At the HSE06 on r2SCAN geometries level, an In atom (neighbours O at 2.05, 2.05, 2.14, 2.19 and 2.35 Å; nearest metal Zn at 2.84 Å; 4.97 Å from the defect) at an O vacancy holding one H (charge 0; as H on metal; the missing O was bonded to 1 In and 3 Zn; nearest metals In at 1.9 Å, Zn at 1.9 Å, In at 2.4 Å, In at 2.6 Å and Zn at 3.2 Å) in a-In-Zn-O (cation ratio In:Zn = 1:2) (remark: a learned potential made the glass; it may ionize in a larger cell; this form is never the stable one in HSE06) shows a spin-up minus spin-down s-electron count in the atomic PAW sphere of 0.001 electrons, a p component of the local spin magnetization in the PAW sphere of 0.001 electrons and a local d spin magnetization in the PAW sphere of 0.000 electrons.
According to r2SCAN meta-GGA, an In atom (neighbours O at 2.07, 2.09, 2.10 and 2.18 Å; nearest metal Zn at 3.00 Å; 2.02 Å from the defect) at an O vacancy (charge +1; the missing O was bonded to 1 In, 1 Ga and 1 Zn; nearest metals Ga at 1.6 Å, In at 2.0 Å, Zn at 2.4 Å, Zn at 3.2 Å and Zn at 3.3 Å) in amorphous InGaZnO_x (In/Ga/Zn molar ratio 1/1/2) (remark: a learned potential made the glass; this form is never the stable one in HSE06) has a spin-up minus spin-down s-electron count in the atomic PAW sphere of 0.022 electrons, a p component of the local spin magnetization in the PAW sphere of 0.021 electrons and a local d spin magnetization in the PAW sphere of 0.012 electrons.
According to HSE06 on r2SCAN geometries, an In atom (neighbours O at 2.04, 2.06, 2.14, 2.28 and 2.30 Å; nearest metal Ga at 3.29 Å; 5.08 Å from the defect) at an O vacancy (charge +1; the missing O was bonded to 1 In and 2 Ga; nearest metals Ga at 2.1 Å, Ga at 2.5 Å, In at 2.6 Å, In at 3.3 Å and Ga at 3.3 Å) in a-In-Ga-O (cation ratio In:Ga = 2:1) (remark: a learned potential made the glass; it may ionize in a larger cell; this form is never the stable one in HSE06) has a spin-up minus spin-down s-electron count in the atomic PAW sphere of 0.009 electrons, a p component of the local spin magnetization in the PAW sphere of 0.003 electrons and a local d spin magnetization in the PAW sphere of 0.001 electrons.
According to r2SCAN meta-GGA, an O atom (neighbours Ga at 1.90 Å (which has 3 O), Zn at 1.98 Å (4 O), Zn at 2.08 Å (4 O), Zn at 2.09 Å (4 O); 3.1 Å from the defect) at an O vacancy (charge +1; the missing O was bonded to 2 Ga and 2 Zn; nearest metals Ga at 1.8 Å, Ga at 1.8 Å, Zn at 2.3 Å, Zn at 2.4 Å and Zn at 3.5 Å) in a-Ga-Zn-O (cation ratio Ga:Zn = 1:1) (remark: a learned potential made the glass; this form is never the stable one in HSE06) has a spin-up minus spin-down s-electron count in the atomic PAW sphere of 0.007 electrons and a p component of the local spin magnetization in the PAW sphere of 0.049 electrons.
According to HSE06 on r2SCAN geometries, a Zn atom (neighbours O at 1.93, 1.99 and 1.99 Å; nearest metal Zn at 2.83 Å; 1.96 Å from the defect) at an O vacancy (charge +1; the missing O was bonded to 1 In and 2 Zn; nearest metals Zn at 1.7 Å, Zn at 2.0 Å, In at 2.4 Å, In at 3.4 Å and Zn at 3.6 Å) in a-In-Zn-O (cation ratio In:Zn = 1:1) (remark: a learned potential made the glass; the structure isn't a minimum in HSE06; it may ionize in a larger cell; this form is never the stable one in HSE06) has a spin-up minus spin-down s-electron count in the atomic PAW sphere of 0.045 electrons, a p component of the local spin magnetization in the PAW sphere of 0.047 electrons and a local d spin magnetization in the PAW sphere of 0.007 electrons.
At the r2SCAN meta-GGA level, an O atom (neighbours Ga at 1.79 Å (which has 3 O), Ga at 1.82 Å (4 O), Zn at 2.08 Å (5 O); 3.11 Å from the defect) at an O vacancy holding one H (charge 0; as H on metal; the missing O was bonded to 2 Ga and 1 Zn; nearest metals Ga at 1.8 Å, Ga at 2.0 Å, Zn at 2.4 Å, Ga at 3.1 Å and Ga at 3.1 Å) in a-Ga-Zn-O (cation ratio Ga:Zn = 5:1) (remark: a learned potential made the glass; this form is never the stable one in HSE06) shows a spin-up minus spin-down s-electron count in the atomic PAW sphere of 0.001 electrons and a p component of the local spin magnetization in the PAW sphere of 0.062 electrons.
At the LAK on r2SCAN geometries level, an O atom (neighbours Zn at 2.02 Å (which has 5 O), In at 2.15 Å (6 O), In at 2.22 Å (6 O), In at 2.22 Å (6 O); 2.43 Å from the defect) at interstitial H (charge 0; as H on metal; nearest metals Zn at 1.7 Å, In at 2.7 Å, In at 2.9 Å, Zn at 2.9 Å and In at 3.5 Å) in amorphous InGaZnO_x (In/Ga/Zn molar ratio 5/1/3) (remark: a learned potential made the glass; the structure isn't a minimum in HSE06; this form is never the stable one in HSE06) shows a spin-up minus spin-down s-electron count in the atomic PAW sphere of 0.006 electrons and a p component of the local spin magnetization in the PAW sphere of 0.103 electrons.
At the HSE06 on r2SCAN geometries level, an In atom (neighbours O at 2.11, 2.15, 2.18, 2.34 and 2.39 Å; H at 1.91 Å; nearest metal Ga at 2.99 Å; 1.91 Å from the defect) at an O vacancy holding one H (charge 0; as H on metal; the missing O was bonded to 2 In and 2 Zn; nearest metals Zn at 1.9 Å, In at 2.0 Å, In at 2.5 Å, Zn at 2.8 Å and In at 3.5 Å) in amorphous InGaZnO4 (cooled at 270 K/ps) (remark: a learned potential made the glass; this form is never the stable one in HSE06) shows a spin-up minus spin-down s-electron count in the atomic PAW sphere of -0.001 electrons, a p component of the local spin magnetization in the PAW sphere of 0.000 electrons and a local d spin magnetization in the PAW sphere of 0.001 electrons.